Within r2SCAN+rVV10 shifted to the HSE06 gap, ordered LiI0.25Br0.5Cl0.25 in Pmn21, No. 31 is found to have an index of refraction along a at a wavelength of 589 nm of 1.73, a refractive index along the b axis at 589 nm of 1.73 and an index of refraction for c-polarized light (589 nm) of 1.74. Within r2SCAN+U shifted to the HSE06 gap, H2MnO8S2 in P21/c, No. 14 is found to have a n(589 nm) at 8° from c of 1.56, a refractive index along the b axis at 589 nm of 1.58 and a n (λ = 589 nm, E nearly ⊥ bc) of 1.59. Within r2SCAN+rVV10 shifted to the HSE06 gap, RbGeP in Cm is found to have a refractive index along the b axis at 589 nm of 2.27, a n(589 nm) at 26° from c of 2.37 and a refractive index at 589 nm for light polarized at 63° to a of 2.62. Within r2SCAN+rVV10 shifted to the HSE06 gap, C16H13ClO3 in P-1, No. 2 is found to have a refractive index at 589 nm for light polarized at 39° to a of 1.64, a principal refractive index at 589 nm (26° from b) of 1.89 and a refractive index at 589 nm for light polarized at 56° to a of 2.00. Within r2SCAN shifted to the HSE06 gap, CaGaO5Sb in C2/c, No. 15 is found to have a n(589 nm) at 11° from c of 1.83, a refractive index at 589 nm for light polarized at 35° to a of 1.84 and a refractive index along the b axis at 589 nm of 1.86. Within r2SCAN shifted to the HSE06 gap, Ag2As2HfO6 in C2/m, No. 12 is found to have a refractive index along the b axis at 589 nm of 1.98, a refractive index at 589 nm for light polarized at 37° to a of 2.06 and a n(589 nm) at 52° from c of 2.10. Within r2SCAN shifted to the HSE06 gap with spin–orbit coupling, H6IrKZn in P312, No. 149 is found to have a refractive index for 589 nm light polarised normal to the c axis of 2.03 and an index of refraction for c-polarized light (589 nm) of 1.84. ErO4Tb in Cm, No. 8 was studied in r2SCAN shifted to the HSE06 gap, where its refractive index along the b axis at 589 nm equals 1.89, its n(589 nm) at 37° from c equals 1.89 and its refractive index at 589 nm for light polarized at 30° to a equals 2.04. Within r2SCAN+rVV10 shifted to the HSE06 gap, Cs2NaSb2Tl in Ibam, No. 72 is found to have an index of refraction along a at a wavelength of 589 nm of 2.88, a refractive index along the b axis at 589 nm of 3.17 and an index of refraction for c-polarized light (589 nm) of 4.90. Within r2SCAN shifted to the HSE06 gap, B14CaMg in Imma, No. 74 is found to have an index of refraction along a at a wavelength of 589 nm of 3.08, a refractive index along the b axis at 589 nm of 3.26 and an index of refraction for c-polarized light (589 nm) of 3.08. Within r2SCAN+rVV10 shifted to the HSE06 gap, C12H9BrCl2N2O4 in P-1, No. 2 is found to have a n(589 nm) at 26° from c of 1.67, a principal refractive index at 589 nm (21° from b) of 1.85 and a refractive index at 589 nm for light polarized at 32° to a of 1.92. Within r2SCAN shifted to the HSE06 gap, B3Ca4NaO9 in Ama2, No. 40 is found to have an index of refraction along a at a wavelength of 589 nm of 1.70, a refractive index along the b axis at 589 nm of 1.70 and an index of refraction for c-polarized light (589 nm) of 1.74. MgO3V in Cmcm, No. 63 was studied in r2SCAN+U shifted to the HSE06 gap, where its index of refraction along a at a wavelength of 589 nm equals 1.71, its refractive index along the b axis at 589 nm equals 1.91 and its index of refraction for c-polarized light (589 nm) equals 1.79. Within r2SCAN shifted to the HSE06 gap with spin–orbit coupling, AcClTe in P4/nmm, No. 129 is found to have a refractive index for 589 nm light polarised normal to the c axis of 2.79 and an index of refraction for c-polarized light (589 nm) of 2.56. Br6KSrTi in Cc, No. 9 was studied in r2SCAN+U+rVV10 shifted to the HSE06 gap, where its index of refraction for c-polarized light (589 nm) equals 1.92, its refractive index along the b axis at 589 nm equals 1.95 and its index of refraction along a at a wavelength of 589 nm equals 1.96. Li2CuHfO4 in I-4m2 was studied in r2SCAN shifted to the HSE06 gap, where its refractive index for 589 nm light polarised normal to the c axis equals 2.45 and its index of refraction for c-polarized light (589 nm) equals 1.94. O7SbScY2 in Imma, No. 74 was studied in r2SCAN shifted to the HSE06 gap, where its index of refraction along a at a wavelength of 589 nm equals 1.98, its refractive index along the b axis at 589 nm equals 1.97 and its index of refraction for c-polarized light (589 nm) equals 1.97. Within r2SCAN shifted to the HSE06 gap, Ag2CrS6V2 in C2/m, No. 12 is found to have a refractive index at 589 nm for light polarized at 5° to a of 2.00, a refractive index at 589 nm nearly normal to the ab plane of 2.96 and a refractive index along the b axis at 589 nm of 3.37. Within r2SCAN+rVV10 shifted to the HSE06 gap, C14H16 in P-1, No. 2 is found to have a n(589 nm) at 43° from c of 1.67, a refractive index at 589 nm for light polarized at 28° to a of 1.69 and a principal refractive index at 589 nm (23° from b) of 1.82. AgF6IrSr in P-31c, No. 163 was studied in r2SCAN shifted to the HSE06 gap with spin–orbit coupling, where its refractive index for 589 nm light polarised normal to the c axis equals 1.73 and its index of refraction for c-polarized light (589 nm) equals 1.70. RbAu3S2 in P-3m1 was studied in r2SCAN shifted to the HSE06 gap with spin–orbit coupling, where its refractive index for 589 nm light polarised normal to the c axis equals 3.00 and its index of refraction for c-polarized light (589 nm) equals 2.51. AlAs2Li3Mo2O14 in P-1, No. 2 was studied in r2SCAN shifted to the HSE06 gap, where its refractive index at 589 nm for light polarized at 29° to a equals 1.89, its n(589 nm) at 36° from c equals 2.06 and its principal refractive index at 589 nm (40° from b) equals 2.10. RbTlNiBr6 in P312 was studied in r2SCAN+U+rVV10 shifted to the HSE06 gap, where its refractive index for 589 nm light polarised normal to the c axis equals 2.12 and its index of refraction for c-polarized light (589 nm) equals 1.99. ordered Cs0.5Rb0.5SnAs in P3m1, No. 156 was studied in r2SCAN+rVV10 shifted to the HSE06 gap, where its refractive index for 589 nm light polarised normal to the c axis equals 4.09 and its index of refraction for c-polarized light (589 nm) equals 3.08.